Simulation summary

SbB3P2As2 (P3m1) / GGA-PBEsol / bulk modulus 94 GPa
CaKP (P4/nmm) / PET-MAD-S 1.6 (machine-learned potential) / bulk modulus 26 GPa
Bi2PtSr (Cmmm) / HSE06 / bulk modulus 51 GPa
Sn3Pb5 (R3m) / GGA-PBEsol / bulk modulus 33 GPa
NbAg2LiSe2S2 (P2) / PET-OMat-S (machine-learned potential) / bulk modulus 18 GPa
Nb5Ti2 (R-3m) / MACE-MPA-0 (machine-learned potential) / bulk modulus 140 GPa
Cd5STeSe3 (P1) / PET-OMAD-S (machine-learned potential) / bulk modulus 50 GPa
Al2In2P3Sb (Amm2) / GGA-PBEsol / bulk modulus 67 GPa
KCP (Cc) / HISS+SOC / bulk modulus 7 GPa
CdZnHgSe3 (Cc) / GGA-PBEsol / bulk modulus 56 GPa
Ge2InSbSe5 (R3m) / r2SCAN+rVV10 (remark: doubtful: differences from other cells or methods may come from unequal k-meshes, smearings or other settings) / bulk modulus 35 GPa
NbFr2SeICl4 (I4mm) / GGA-PBEsol / bulk modulus 10 GPa
MoV2N3 (R32) / HSE06 / bulk modulus 390 GPa
Pb4CaSe2S3 (C2/m) / PET-OMat-S (machine-learned potential) / bulk modulus 49 GPa
Ta3TiMo2 (P4/mmm) / EAM (force field) / bulk modulus 188 GPa
MnCoNiTl (F-43m) / PET-OMat-S (machine-learned potential) / bulk modulus 118 GPa
BaCaAs2 (P-6m2) / GGA-PBEsol / bulk modulus 43 GPa
ZnNaCsS2 (C2/c) / SevenNet-0 (machine-learned potential) (remark: doubtful: the cell is unstable against strain in DFT) / bulk modulus 30 GPa
SnGaMg6 (P4/mmm) / SevenNet-l3i5 (machine-learned potential) / bulk modulus 42 GPa
AuNb4 (I4/m) / PET-OMAD-S (machine-learned potential) / bulk modulus 166 GPa
ZrGe (zirconium monogermanide) (Fm-3m) / PET-OMAD-S (machine-learned potential) / bulk modulus 115 GPa
Mg2Cd5Te7 (Imm2) / GGA-PBEsol / bulk modulus 40 GPa
GaZn2Ti (P4/mmm) / vdW-DF2 / bulk modulus 78 GPa
Ru4NiPd3P4 (P-43m) / SevenNet-0 (machine-learned potential) / bulk modulus 228 GPa